Simulation summary

As_Se in tetragonal In2MgSe4 in P-42m (on 1 of 16 sublattice sites) was studied in PBEsol, where its net spin magnetization integrated over the cell equals 1 Bohr magnetons and its largest atomic spin magnetic moment equals 0.416 Bohr magnetons. Within HSE06, the (10-10) surface of Mg3Ir2CuIn3 in P-62m (19.8 Å film) is found to have a workfunction of 4.1 eV. trigonal Ni5Pd2Co7 in P3m1 was studied in OFR2, where its DOS within ~0.4 eV of E_F equals 1.157 states/eV per atom, its electron spin polarization in an energy window around E_F equals -65.57 % and its largest atomic spin magnetic moment equals 1.790 Bohr magnetons. Within PBEsol, the (110) surface plane of monoclinic PtTa5 in C2/m (9.5 Å thick) is found to have an E_surf of 3.0 J/m^2. Within HSE12, the (100) surface plane of tetragonal Zn2LaMg2 in I4/mmm (8.6 Å thick) is found to have a calculated bandgap energy of 0.0 eV. Within PBEsol, S_N (site 1 of 3) in rhombohedral Cr2Hf3C2N3 in R3m (on 1 of 12 sublattice sites) (remark: doubtful) is found to have a net spin magnetization integrated over the cell of 14.33 Bohr magnetons. Within r2SCAN, the (100) surface of Cs2NbSeCl5 in I4mm (14.6 Å film) is found to have an E_surf of 0.1 J/m^2. Within PBEsol, tetragonal Cu3Zr4 in I4/mmm is found to have a ΔH_f of -0.1 eV atom⁻¹. Within MACE-MPA-0 (machine-learned potential), the (100) surface of stishovite (SiO2) in P42/mnm (8.4 Å film) is found to have an E_surf of 1.0 J/m^2. When SiO2 (amorphous) is measured, the mean surface energy is 0.26 J/m² (siloxane (Si-O-Si) surface). orthorhombic InBa in Cmcm was studied in SG4 (remark: doubtful: it includes the strain energy of another functional's geometry), where its ΔH_f equals -0.5 eV atom⁻¹. Within HSE06, Ga_In in monoclinic Al5InAs6 in C2 (on 1 of 4 sublattice sites) is found to have a calculated max. energy gap near E_F of 2.107 eV and a calculated E_LUMO − E_HOMO of 2.107 eV. Within HSE06, Sc_Sn in kesterite SnZnCu2Se4 in I-4 (on 1 of 5 sublattice sites) (remark: doubtful: it includes the strain energy of another functional's geometry) is found to have a ΔE_sub of -2.2 eV.